monoclinic Ca2ZnSn2 (space group C2/m, No. 12) by r2SCAN => number of electrons in occupied 3d states per Zn atom 10, mean energy of the filled zinc 3d states measured from the Fermi level -7.93 eV, number of electrons in occupied 5s states per Sn atom 1.7, mean energy of the filled tin 5s states measured from the Fermi level -7.74 eV, number of electrons in occupied 5p states per Sn atom 3.9, mean energy of the filled tin 5p states measured from the Fermi level -2.55 eV
chalcocyanite (copper sulphate) by r2SCAN => mean Bader effective charge Q_B of Cu 1.36 e, mean Bader effective charge Q_B of S 4.08 e, mean Bader effective charge Q_B of O -1.36 e
Ac2H2TeS (space group P-3m1) by r2SCAN => average Bader volume per Ac atom 24.2 Å^3, average Bader volume per H atom 9.8 Å^3, average Bader volume per Te atom 40.4 Å^3, average Bader volume per S atom 28.9 Å^3
monoclinic LiY2IrO6 (space group P21/c, No. 14) by r2SCAN => average spin moment per Ir atom including induced moments 2 Bohr magnetons
tetragonal Au5Zn4Sn (space group P4/mmm, No. 123) by r2SCAN => DOS(E_F) (with SOC) 0.27 per eV per atom
orthorhombic AuAsS (space group Pca21, No. 29) by r²SCAN+rVV10 => in-plane electron mass 0.34 m_e, n-type DOS effective mass 0.70 m_e, 300 K effective density of conduction-band states N_C 1.5e+19 cm⁻³, energy distance from the lowest conduction band to the next 0.14 eV, hole mass 0.55 m_e, effective mass of holes within the layers 0.79 m_e
Bi4O3(BO3)2 (space group P21/c) by r2SCAN => incompressibility 75 GPa
tetragonal LuBi2O4Br (space group P4/mmm, No. 123) by r2SCAN => elastic modulus c11 177 GPa, elastic modulus c12 97.1 GPa, elastic modulus c13 33.6 GPa, elastic modulus c33 86.4 GPa, elastic modulus c44 28.3 GPa, elastic modulus c66 93.4 GPa